Simulation summary

Formula, Case, Theory, Remark, Activation energy for the domain wall to step through the defect (easier direction) [eV], Barrier to the wall stepping through the defect in the less favourable direction [eV], Overall migration barrier of the domain wall past the defect in the easier direction [eV], "Overall barrier to wall passage through the defect, higher-barrier direction [eV]"
Sc_Al–V_N pair at the 180° (21-30) DW in wurtzite-phase AlN, "IDB* domain wall, kink-to-kink distance 2½ cells, step carried by the kinks already present, charge +1, two-site defect at (0.333, 0.667, 0) and (0.667, 0.333, 0) of the nonpolar parent unit cell, planar defect density of 1 per 82 Å² of wall", PBEsol on r2SCAN+rVV10 geometries, "not checked against measurements; uncorrected for its images' field, which can attract the wall", 0.189, 0.192, 1.310, 1.315